DFT results

r2SCAN meta-GGA gives the (110) surface of Nb8W in I4/mmm (13.8 Å film) a work function of 4.57 eV.
r2SCAN meta-GGA predicts that a (110) slab of MoTiC in I4₁md (film thickness 6.0 Å) has a work function of 3.39 eV.